{"compound": "magnesium monoxide", "system": "Fe(Mg), charge 0, spin 2, about C2h symmetry, nucleus: Mg with 6 O at 2.06 to 2.11 Å, 4.21 Å from the atom with the most spin, mean of 4 alike", "method": "PBEsol on HSE06 geometries", "remark": "the isotropic part lacks core polarization", "isotropic HFCC of magnesium-25 [MHz]": -0.70, "anisotropic ²⁵Mg hyperfine coupling constant b (A∥ = a + 2b) [MHz]": -0.11}
{"compound": "θ-aluminum(III) oxide", "space_group": "C2/m, #12", "system": "Mg(Al)–H(i) pair, charge +1, spin 1/2, on the Al site with 6 O at a mean 1.93 Å, about C1 symmetry, nucleus: Mg with 6 O at 1.94 to 2.17 Å, part of the defect, 2.11 Å from the atom with the most spin", "method": "HSE06", "remark": "HSE06, which gave the structure, may spread the hole too far; the isotropic part lacks core polarization", "isotropic HFCC of magnesium-25 [MHz]": 2.06, "anisotropic ²⁵Mg hyperfine coupling constant b (A∥ = a + 2b) [MHz]": -0.27}
{"compound": "ordered Hf0.5Zr0.5O2", "space_group": "Pc, #7", "system": "Mg(Hf)–Ta(Hf) pair, polar orthorhombic phase, Hf and Zr in alternate (001) planes, charge 0, spin 1/2, about C1 symmetry, nucleus: Mg with 6 O at 2.08 to 2.29 Å, part of the defect, 2.1 Å from the atom with the most spin", "method": "r²SCAN on HSE06 geometries", "remark": "the isotropic part lacks core polarization", "isotropic HFCC of magnesium-25 [MHz]": 2.68, "anisotropic ²⁵Mg hyperfine coupling constant b (A∥ = a + 2b) [MHz]": -0.20}
{"compound": "4H-carborundum", "system": "Mg(Si)–C(i) pair, 4H polytype, charge +1, spin 1/2, on the quasi-cubic site of Si, about Cs symmetry, nucleus: Mg with 5 C at 1.89 to 2.11 Å and 3 Si at 2.32 to 2.55 Å, part of the defect, 1.91 Å from the atom with the most spin", "method": "r²SCAN on HSE06 geometries", "remark": "the isotropic part lacks core polarization", "isotropic HFCC of magnesium-25 [MHz]": -2.48, "anisotropic ²⁵Mg hyperfine coupling constant b (A∥ = a + 2b) [MHz]": -1.67}
{"compound": "β-Ga2O3", "space_group": "C2/m", "system": "Mg on Ga's site next to Mg on Ga's site, charge 0, spin 1, on the Ga site with 4 O at a mean 1.84 Å and the Ga site with 6 O at a mean 2.00 Å, about C1 symmetry, nucleus: Mg with 4 O at 1.87 to 1.99 Å, part of the defect, 1.97 Å from the atom with the most spin", "method": "DD-PBE0 on HSE06 geometries", "remark": "the isotropic part lacks core polarization", "isotropic HFCC of magnesium-25 [MHz]": 3.00, "anisotropic ²⁵Mg hyperfine coupling constant b (A∥ = a + 2b) [MHz]": 0.12}